Computed values

[PBEsol] Ge2HfTiO6 (#160): elastic Debye temperature = 392.5 K
[HSE06] HgZn3Te4 (Cm), (010) surface, 4.4 Å film: theoretical smallest direct gap = 2.769 eV
[r2SCAN] Ta12FeOsRu2 intermetallic (#8): theoretical band gap = 0.00 eV
[HISS] palladium tin germanide Pd7SnGe2 (#139), (1 0 0)-oriented surface, d_slab = 6.0 Å: density of states within about 0.2 eV of the Fermi level = 0.260 states/eV per atom
[PBEsol] lanthanum copper indium germanide LaCu2InGe (#129): density of states within about 0.2 eV of the Fermi level = 0.412 states/eV per atom, shear modulus (Hill average) = 50.71 GPa, Young's modulus (Hill average) = 129.3 GPa, elastic constant C11 = 166.9 GPa, elastic constant C12 = 45.08 GPa, elastic constant C13 = 75.89 GPa
[GAM] yttrium nickel phosphide Y2Ni12P7 (#174): density of states within about 0.4 eV of the Fermi level = 0.540 states/eV per atom
[DD-PBE0] barium zirconium titanium oxide Ba2ZrTiO6 (#99), substitutional niobium on the zirconium site, site fraction 1/4: theoretical gap between filled and empty levels = 0.000 eV
[EV93] MoW3SSe7 (#6), neutral tungsten-on-selenium antisite (site 4 of 7), periodic cell with 24 atoms: theoretical widest gap near the Fermi level = 0.321 eV, theoretical gap between filled and empty levels = 0.000 eV